First-principles data

Ta_3 on Mo(110)-(2×1)-O (0.5 ML, threefold hollow sites), putative ground state, reactive adsorption included
functional: r²SCAN+rVV10
remark: this method missed its lab check; it reacts with the surface, and a lower structure may well be missing
average adatom–adatom binding energy per atom of the cluster, isolated-adatom reference (positive = attractive): 1.33 eV
formation energy per atom relative to the bulk metal: 0.08 eV
average binding energy per atom of the supported cluster, free-atom reference (positive = bound): 8.22 eV

2-atom iron nucleus on the clean RuO₂(110) surface, lowest-energy structure found, unreacted with the surface
functional: r²SCAN+rVV10
remark: this method missed its lab check; the slab's magnetism may be an artefact
average adatom–adatom binding energy per atom of the cluster, isolated-adatom reference (positive = attractive): 0.06 eV
adatom detachment energy (one atom, final state an isolated adatom): 0.12 eV
formation energy per atom relative to the bulk metal: 0.67 eV
average binding energy per atom of the supported cluster, free-atom reference (positive = bound): 4.21 eV

a 2-atom Bi cluster on bare Si(100), with buckled dimers (p(2×2)), lowest form found, unreacted with the surface
functional: PBEsol
remark: the same calculation in r2SCAN+rVV10 missed its lab check
average adatom–adatom binding energy per atom of the cluster, isolated-adatom reference (positive = attractive): 0.83 eV
adatom detachment energy (one atom, final state an isolated adatom): 1.65 eV
average binding energy per atom of the supported cluster, free-atom reference (positive = bound): 3.70 eV

6-atom zinc cluster on the bare (0001) face of β-Si₃N₄, lowest-energy structure found, unreacted with the surface
functional: PBEsol
remark: the same calculation in r2SCAN+rVV10 missed its lab check; the intact adatom is only metastable; a cluster changed between flat and heaped in this method; the surface is metastable, as it has a lower form; the flat form isn't level
average adatom–adatom binding energy per atom of the cluster, isolated-adatom reference (positive = attractive): 0.23 eV
adatom detachment energy (one atom, final state an isolated adatom): 0.15 eV

cluster of 2 Ru atoms on the clean rutile TiO₂(110) surface, lowest-energy structure found, unreacted with the surface
functional: PBEsol
remark: the same calculation in r2SCAN+rVV10 missed its lab check; the intact adatom is only metastable; depends on the slab's thickness
average adatom–adatom binding energy per atom of the cluster, isolated-adatom reference (positive = attractive): 1.02 eV
adatom detachment energy (one atom, final state an isolated adatom): 2.03 eV

4-atom bismuth nucleus on the clean GaAs(110) surface, lowest-energy structure found, unreacted with the surface
functional: r²SCAN+rVV10
remark: this method missed its lab check
average adatom–adatom binding energy per atom of the cluster, isolated-adatom reference (positive = attractive): 0.80 eV
adatom detachment energy (one atom, final state an isolated adatom): 1.64 eV
average binding energy per atom of the supported cluster, free-atom reference (positive = bound): 2.57 eV
E_frag (2 + 2 atoms, fragments adsorbed): 1.96 eV

5-atom magnesium nucleus on the clean TiN(100) surface, lowest-energy structure found, unreacted with the surface
functional: RPBE
remark: the same calculation in r2SCAN+rVV10 missed its lab check; a larger cell may hold a lower, longer shape; the flat form may be barely stable, or a saddle
average adatom–adatom binding energy per atom of the cluster, isolated-adatom reference (positive = attractive): 0.54 eV
adatom detachment energy (one atom, final state an isolated adatom): 0.56 eV
formation energy per atom relative to the bulk metal: 0.55 eV
average binding energy per atom of the supported cluster, free-atom reference (positive = bound): 0.78 eV
E_frag (3 + 2 atoms, fragments adsorbed): 1.07 eV

a 3-atom Mg cluster on monolayer MoSe2, lowest form found, unreacted with the surface
functional: rev-vdW-DF2
remark: the same calculation in r2SCAN+rVV10 missed its lab check
average adatom–adatom binding energy per atom of the cluster, isolated-adatom reference (positive = attractive): 0.24 eV
adatom detachment energy (one atom, final state an isolated adatom): 0.46 eV
formation energy per atom relative to the bulk metal: 0.77 eV
average binding energy per atom of the supported cluster, free-atom reference (positive = bound): 0.60 eV

W_3/ML-WS₂ (ML = monolayer), lowest-energy structure found, unreacted with the surface
functional: r²SCAN+rVV10
remark: this method missed its lab check; the intact adatom is only metastable; rests on an intact structure that is metastable against reacting with the surface; the flat form isn't level
average adatom–adatom binding energy per atom of the cluster, isolated-adatom reference (positive = attractive): 2.25 eV
adatom detachment energy (one atom, final state an isolated adatom): 3.89 eV

5-atom zinc nucleus on the clean TiC(100) surface, lowest-energy structure found, unreacted with the surface
functional: RPBE
remark: the same calculation in r2SCAN+rVV10 missed its lab check
average adatom–adatom binding energy per atom of the cluster, isolated-adatom reference (positive = attractive): 0.37 eV
adatom detachment energy (one atom, final state an isolated adatom): 0.35 eV
formation energy per atom relative to the bulk metal: 0.33 eV
average binding energy per atom of the supported cluster, free-atom reference (positive = bound): 0.41 eV
E_frag (3 + 2 atoms, fragments adsorbed): 0.85 eV

cluster of 4 antimony atoms on a silanized, (101)-oriented α-cristobalite SiO₂ substrate with 2.4 trimethylsilyloxy and 2.4 OH groups per square nanometre, lowest-energy structure found, unreacted with the surface
functional: r²SCAN+rVV10
remark: this method missed its lab check; an atom lies within the surface; may include a change of the surface itself; includes the cost of raising sunken adatoms to the surface
average adatom–adatom binding energy per atom of the cluster, isolated-adatom reference (positive = attractive): 2.13 eV

adsorbed Re cluster of size n = 4 on Ti(0001), lowest-energy structure found, unreacted with the surface
functional: RPBE
remark: the same calculation in r2SCAN+rVV10 missed its lab check; the slab's magnetism may be an artefact
average adatom–adatom binding energy per atom of the cluster, isolated-adatom reference (positive = attractive): 0.31 eV
adatom detachment energy (one atom, final state an isolated adatom): 0.64 eV
formation energy per atom relative to the bulk metal: 0.85 eV
average binding energy per atom of the supported cluster, free-atom reference (positive = bound): 6.20 eV
E_frag (2 + 2 atoms, fragments adsorbed): 0.88 eV

1T-PtSe₂-monolayer-supported In5 cluster, lowest-energy structure found, unreacted with the surface
functional: rev-vdW-DF2
remark: the same calculation in r2SCAN+rVV10 missed its lab check
average adatom–adatom binding energy per atom of the cluster, isolated-adatom reference (positive = attractive): 0.10 eV
adatom detachment energy (one atom, final state an isolated adatom): 0.19 eV
average binding energy per atom of the supported cluster, free-atom reference (positive = bound): 1.91 eV
E_frag (3 + 2 atoms, fragments adsorbed): 0.43 eV

In_2/ML-MoTe₂ (ML = monolayer), lowest-energy structure found, unreacted with the surface
functional: PBEsol
remark: the same calculation in r2SCAN+rVV10 missed its lab check
average adatom–adatom binding energy per atom of the cluster, isolated-adatom reference (positive = attractive): 0.19 eV
adatom detachment energy (one atom, final state an isolated adatom): 0.37 eV
average binding energy per atom of the supported cluster, free-atom reference (positive = bound): 1.48 eV

Fe_3 on clean Ge(100)-p(2×2) with buckled dimers, putative ground state, reactive adsorption included
functional: rev-vdW-DF2
remark: the same calculation in r2SCAN+rVV10 missed its lab check; may include a change of the surface itself; an atom lies within the surface; the lowest form lies wholly beneath the top layer; it reacts with the surface, and a lower structure may well be missing
average adatom–adatom binding energy per atom of the cluster, isolated-adatom reference (positive = attractive): 0.19 eV
formation energy per atom relative to the bulk metal: 0.52 eV
average binding energy per atom of the supported cluster, free-atom reference (positive = bound): 4.51 eV